Computed values

compound	space group	system	functional	ΔEf [eV atom⁻¹]
Sc3VO6	Ia-3	-	r²SCAN	-3.5
BMgRu	Fddd	-	r²SCAN+rVV10	-0.3
F6HfTl2	P-3m1	-	r²SCAN	-3.2
Mn2NbNi9	P4/mmm	-	r²SCAN	-0.2
Ba3P14	P21/c	-	r²SCAN+rVV10	-0.6
As2Cs2Si	Ibam	-	r²SCAN+rVV10	-0.6
InRhSb	F-43m	-	r²SCAN+rVV10	-0.4
ordered CdTe0.2S0.8	I-4m2	-	HSE	-0.7
Er2GeO5	C2/c	-	HSE	-3.1
ordered Cu2Hg0.125Zn0.875SiS4	Cm	-	r²SCANh	-0.7
CaRh4Th	F-43m	-	r²SCAN	-0.7
O6RuScSr2	C2/m	-	r²SCAN+rVV10	-2.8
BiNi2SbO6	P-1	-	r²SCAN+U+rVV10	-1.4
Co3Mn2Si	P63/mmc	-	r²SCAN	-0.3
NbPdGe	Pnma	-	r²SCAN	-0.5
Cs	Im-3m	no spin	r²SCAN+rVV10	0.0